DFT results

Task: estimate the DFT-r2SCAN result for the monoclinic zirconium(IV) molybdate(001) surface in C2/c.
Answer: γ_surf 0.56 J/m²

Q: What does DFT-r2SCAN give for Bi3AuSe2 in P-3m1?
A: The atomic volume is 28.6 Å³/atom.

Q: What does r2SCAN+rVV10 give for Li2HgSiSe4 in Pmn21?
A: The mass per unit volume is 4.88 g cm⁻³, the energy above the convex hull of competing phases is -14 meV per atom and the E_coh per atom is 3.28 eV atom⁻¹.

Q: What does DFT-r2SCAN give for the (110) surface of Ga8SbAs7 in F-43m (remark: on the GaAs side of (110), C next to Ga, H to As and Ga)?
A: The r2SCAN CH4* dissociation barrier is 1.85 eV, the r2SCAN activation energy for CH4 dissociation from the gas phase is 1.767 eV and the r2SCAN transition-state energy for CH4 dissociation is 1.77 eV.

Task: estimate the DFT-r2SCAN result for Y2Cu2Cd in P4/mbm.
Answer: G-modulus 21 GPa and Young modulus 57 GPa

Q: What does DFT-r2SCAN give for Ba3W2O9 in R-3c?
A: The calculated energy band gap is 3.92 eV.

Task: estimate the r2SCAN+rVV10 result for CdPdTeO6 in P-31c.
Answer: mass per unit volume 6.66 g cm⁻³, energy above the convex hull of competing phases -47 meV per atom and E_coh per atom 3.87 eV atom⁻¹

Q: What does DFT-r2SCAN give for CoRhAs in Pnma?
A: The ΔEf is -0.25 eV atom⁻¹.

Task: estimate the DFT-HSE06 result for Ca2CoSi2O7 in P-421m.
Answer: calculated energy band gap 4.45 eV

Task: estimate the r2SCAN+rVV10 result for the YGeTe3(401) surface in C2/m (remark: perhaps lowered by a distortion).
Answer: γ_surf 0.21 J/m²

Q: What does r2SCAN+U give for TlFe(BO3)2 in R-3?
A: The net spin moment is 0.00 μB/atom.

Q: What does DFT-r2SCAN give for the dolomite-type MgSn(BO3)2(10-14) surface?
A: The IP is 7.14 eV.